First-principles data

According to r²SCAN, ordered Si₀.₅Ge₀.₅ (#15) has a hole mass (harmonic mean over directions) of 0.159 m_e.
At the PBEsol level, PbHfSi₂O₈ (#44) shows a calculated band gap of 1.45 eV.
At the revPBE level, Pb2Si3C5 (C2) shows a calculated smallest direct gap of 2.053 eV.
According to MACE-MPA-0+D3(BJ) (machine-learned potential), TlAlSb₂ (#115) (fixed InAlSb₂ cell) has a lowest optical phonon at the zone centre (negative if imaginary) of 39.14 cm⁻¹.